Task: estimate the optB88-vdW//r²SCAN+rVV10 result for the reaction [C6H4N3]* + Hf(NMe2)4 → NMe2* + [C6H4N3]Hf(NMe2)3 (Hf(NMe2)4 = tetrakis(dimethylamido)hafnium) at a full inhibitor layer of benzotriazole (bound by benzotriazole + NH2* → C6H4N3* + NH3; 3.4 per nm²) on a-Si₃N₄ surface bearing 4.3 NH₂ groups and 4.3 NH groups per nm² (simulation cell cross-section 1.16 nm²) (remark: not checked against measurements; from a constrained structure, not a true saddle; its edge-sharing tetrahedra may be unusually reactive; one patch of a glass that a learned potential made; the slab has a lower form).
Answer: saddle-point energy relative to the isolated reactants 2.24 eV and E_a from the adsorbed state 3.19 eV

Task: estimate the HISS result for an O vacancy near the interface of amorphous SiO2 on amorphous InGaZnO4 (0.3 Å into the amorphous SiO2 from interface 1, at a site bonded to 1 In + 1 Si + 1 Zn) (remark: one site in one model; shallow levels aren't counted; a nearby site is lower; a lower state of another sort isn't counted).
Answer: stable charge state q at E_F = E_V (amorphous InGaZnO₄) 2 e and most stable charge state when E_F lies at the CBM of a-InGaZnO₄ 0.00 e

Task: estimate the ωB97M-V without VV10//ωB97X-D3(BJ) result for gaseous Rh(OMe)3 (name: trimethoxorhodium) (remark: not checked against measurements).
Answer: static electronic polarizability (α_xx + α_yy + α_zz)/3 14.0 Å3

Q: What does r²SCAN+rVV10 give for rutile-type TiO₂ ((001) film strained 25% of the way to the lattice of SnO2, space group I212121, the ideal rutile cell's axes a ≤ b) (remark: this method missed its lab check; its symmetry isn't settled; r2SCAN+rVV10 missed a lab check of how strain shifts anatase's soft mode; undoped rutile TiO2 comes out much too soft)?
A: The soft-mode frequency along the a axis is 112 1/cm, the soft-mode frequency ω_s in the b direction is 112 1/cm, the frequency of the c-polarised soft phonon is 105 1/cm, the relative contribution of the soft mode to the lattice dielectric constant along a is 0.50, the soft-mode fraction of the ionic dielectric tensor component ε_ion,bb is 0.50 and the relative weight of the soft mode in the phonon part of the permittivity (E ∥ c) is 1.

Task: estimate the r2SCAN result for SrHg2 [Imma] (r2SCAN structure, axes a < b < c).
Answer: resistivity–mean free path product for transport along a, constant-λ approximation 18.5 ×10⁻¹⁶ Ω m², ρ₀λ product along b (constant mean free path approximation) 17.4 ×10⁻¹⁶ Ω m², ρ₀λ product along c (constant mean free path approximation) 19.5 ×10⁻¹⁶ Ω m² and ρ_0λ from the directionally averaged conductivity in the constant-mean-free-path approximation 18.4 ×10⁻¹⁶ Ω m²

Q: What does HSE06 on r²SCAN geometries give for a Ga atom (bonded to 4 O; 3.40 Å from the defect) at an O vacancy holding one H (charge -1; as H on metal; the missing O was bonded to 2 In and 2 Zn; nearest metals In at 1.7 Å, Zn at 1.8 Å, In at 2.1 Å, Zn at 2.3 Å and Ga at 3.4 Å) in amorphous InGaZnO4 of low density (5.24 g/cm³) (remark: such values missed their lab check; a learned potential made the glass; it may ionize in a larger cell; metals trap two of the electrons, and in HSE06 such forms are almost never as stable as charge +1)?
A: The ⁷¹Ga quadrupolar coupling constant C_Q is 24.8 MHz.

Q: What does rev-vdW-DF2 give for free-standing monolayer 2H-MoTe2 (remark: such values missed their lab check)?
A: The E_VBM vs. vacuum is -5.08 eV.

Task: estimate the ωB97M-V//r²SCAN+rVV10 result for H2 adsorbed on amorphous HfO2 with 6.7 OH per nm², carrying the product of Mo(CO)6 → Mo(CO)5* + CO (1.19 nm² cell) (remark: not checked against measurements; one patch of a glass that a learned potential made).
Answer: adsorption energy for molecular (undissociated) adsorption, negative if favorable -0.13 eV

Q: What does HSE06 on r²SCAN+rVV10 geometries give for Si impurity replacing Hf at the 180° DW on (010) in the polar o-phase (Pca2_1) of Hf₀.₅Zr₀.₅O₂ (with the tetragonal pattern kept and the polar layers in register, cations ordered in planes that alternate along c, at +1% biaxial strain across the polar axis, charge 0, defect at (0, 0, 0) of the non-polar parent's cell, one defect per 53 Å² of wall) (remark: not checked against measurements; the defect partly reverses its neighbours; the wall slides freely from some places)?
A: The energy of attraction between the defect and the domain wall (negative if they repel) is 0.695 eV.

Q: What does rev-vdW-DF2//r²SCAN+rVV10 give for the reaction Al* + 3 F* + pyridine(g) → AlF3(py)(g) (py = pyridine) at the added Al atom (originally bonded to 5 F) on alpha-AlF₃ (01-12) slab with one surplus AlF₃ formula unit on the surface (1.92 nm^2 surface supercell) (remark: not checked against measurements)?
A: The overall reaction energy, normalised to the number of atoms removed is 1.02 eV.

Task: estimate the HSE06 result for one added water molecule (whole or as two hydroxyls) in amorphous In-Ga oxide (In:Ga = 3:1) (at a site beside a void where it rests at charge 0 as two hydroxyls, with O bonded to Ga at 2.17 Å, In at 2.21 Å, In at 2.29 Å, and O bonded to In at 2.16 Å, In at 2.19 Å, In at 2.35 Å, Fermi level at the conduction band minimum, against water vapour) (remark: a learned potential made the glass; not checked against measurements, and a related check on crystals missed; without dispersion; one site in one model).
Answer: E_form, charge state 0 -1.44 eV

Q: What does r²SCAN+rVV10//rev-vdW-DF2 give for the surface reaction CH₂(ads) + O(ads) → CH(ads) + OH(ads) on Rh(211) (remark: the same calculation in rev-vdW-DF2 missed its lab check; the slab's lower magnetic state isn't used)?
A: The E_a relative to separately adsorbed reactants is 0.83 eV.